Computed values

one HF molecule on free-standing monolayer 1H-WS2 with two S vacancies, one in each face and as close as they can be (in its physisorption well) was studied in r2SCAN+rVV10 (remark: the molecule can also react with the sheet), where its largest displacement of an atom of the sheet equals 0.01 Å and its net spin moment equals 0.00 μB. one H2O molecule on free-standing graphene with a divacancy (at the physisorption minimum) was studied in r2SCAN+rVV10 (remark: the molecule can also react with the sheet), where its largest displacement of an atom of the sheet equals 0.01 Å and its net spin moment equals 0.00 μB. Within r2SCAN+rVV10, one H2O molecule on free-standing pristine hexagonal bilayer SiO2 (in its physisorption well) is found to have a largest displacement of an atom of the sheet of 0.05 Å and a net spin moment of 0.00 μB. Within r2SCAN+rVV10, one CH4 molecule on free-standing monolayer h-BN with a ten-atom hole (two fused rings) whose 8 rim atoms each carry one H (the relaxed defect's two sides differ, and one is called the upper, in its physisorption well on the upper side) is found to have a largest displacement of an atom of the sheet of 0.66 Å and a net spin moment of 0.00 μB.